First-principles data

2H-Si; DFT (LDA); E − E(I-43m): -90.14 meV atom⁻¹